DFT results

α-cristobalite SiO2(101) with 4.9 single silanols per nm², band of the O-H stretch of hydrogen-bonded OH bonded to Mo (one mode per cell) at the reacting site before the step O-MoCl3(OH)* + H2O → O-MoCl2(OH)2* + HCl (earlier: MoCl5 binds at O-H and loses Cl as HCl, then H2O replaces the grafted group's Cl with OH, releasing HCl), 1.6 nm² cell by r2SCAN+rVV10 => mean length of the stretching bonds 1.001 Å, Cartesian force constant between the bond's two atoms (along the bond) 32.3 eV/Å², hydrogen-bond length from H to O 1.63 Å